DFT results

| Crystal | Symmetry | System | Theory | Remark | Result |
|---|---|---|---|---|---|
| a-SiO2 surface at a coverage of 4.1 OH/nm² | - | band of the Si-O stretch of OH bonded to Si (mixed with the motion of the slab's own bonds; bend of OH bonded to Si; one mode per cell) at the reacting site after the step O-H* + O-SiCl3* → (O)2SiCl2* + HCl (earlier: SiCl4 binds at O-H and loses Cl as HCl), 1.5 nm² supercell | r2SCAN+rVV10 | such values missed their lab check in r2SCAN+rVV10; one small patch, and a learned potential made the glass; the product may have lower forms | ν̃_harm 1025 cm⁻¹; harmonic frequency with H replaced by D 997 cm⁻¹ |
| alpha-Al2O3 | #167 | hydrogen-calcium pair (H_i–Ca_Al), charge 0, C1 symmetry, local vibrational mode: the 2nd highest of 2, a bend or wag of H across its bond to O | r2SCAN meta-GGA | - | ν_harm 1202 cm⁻¹ |